Crystal; Symmetry; System; Theory; Remark; Result
In7As2Sb5; R3m; -; DFT (r2SCAN); -; wavenumber of the lowest-lying optical phonon at the Brillouin zone centre (negative if imaginary) 21.58 cm^-1
HfFe₅; F4̄3m; under uniaxial strain of +3.6% in the [110] direction, other dimensions fixed; PET-OMat-S (machine-learned potential); without LO-TO splitting; highest Γ-point phonon frequency 365 cm^-1
Hf₃ZrGa₂C₂; P3m1; -; SCAN; -; computed band gap 0.00 eV
Hf₂ZrS₄Se₂; P3m1; -; DFT-LDA; doubtful: it includes the strain energy of another functional's geometry; heat of formation -1.57 eV/atom
CdZnSSe; Pmn2₁; -; r2SCAN+D3(BJ)-ATM; doubtful: it includes the strain energy of another functional's geometry; heat of formation -0.85 eV/atom
CsAsN2; Fd-3m; -; DFT (r2SCAN); doubtful; directionally averaged hole effective mass (harmonic mean) 0.988 m0
Nb₃Mo₄Cu; I4/mmm; -; DFT (PBEsol); -; computed band gap 0.00 eV
LaPd₂In; R3̄m; -; hybrid DFT (HSE06); -; B0 78 GPa